First-principles data

1. HfTa<sub>2</sub>C<sub>3</sub> (hafnium tantalum carbide) [P-3m1, #164], (10-10) surface plane, film 5.5 angstroms in thickness: MACE-MPA-0 (machine-learned potential) E<sub>surf</sub> 3.39 J/m²
2. Ni-Ga-Bi compound Ni<sub>2</sub>GaBi [Pmc2<sub>1</sub>, #26], (010) surface plane, film 12.0 angstroms in thickness: DFT (PBEsol) E<sub>surf</sub> 0.79 J/m²
3. (100) ThCr2Si2-type BaFe<sub>2</sub>As<sub>2</sub> surface, film 5.9 angstroms in thickness: SevenNet-l3i5 (machine-learned potential) E<sub>surf</sub> 0.86 J/m²
4. HfTi<sub>3</sub>N<sub>4</sub> (hafnium titanium nitride) [C2/m, #12], (010) surface plane, film 4.6 angstroms in thickness: PET-OMAD-S (machine-learned potential) E<sub>surf</sub> 3.08 J/m²
5. Rh-Pb compound RhPb<sub>2</sub> [I4/mcm, #140], (101) surface plane, film 8.8 angstroms in thickness: PET-OMat-S (machine-learned potential) E<sub>surf</sub> 0.53 J/m²
6. CrTiHfN<sub>3</sub> (chromium titanium hafnium nitride) [Imm2, #44], (010) surface plane, film 8.6 angstroms in thickness: DFT (PBEsol) E<sub>surf</sub> 1.33 J/m²
7. (001) cubic VC surface, film 6.2 angstroms in thickness: DFT-LDA (remark: doubtful: it includes the strain energy of another functional's geometry) E<sub>surf</sub> 1.83 J/m²; vs lab value: VC (Fm-3m): mean surface energy = 1.35 J/m²
8. CuPt-ordered In2PAs [R3m], (11-20) surface, 4.2 Å film: DFT (PBE) (remark: doubtful: it includes the strain energy of another functional's geometry) E<sub>surf</sub> 0.42 J/m²